{"formula": "Nb1 Ni2 Sc1 Sn2", "sg": "No. 160", "xc": "r²SCAN", "formation energy [eV per atom]": -0.58}
{"formula": "RuGe2", "sg": "Cmce", "xc": "r²SCAN", "formation energy [eV per atom]": -0.15}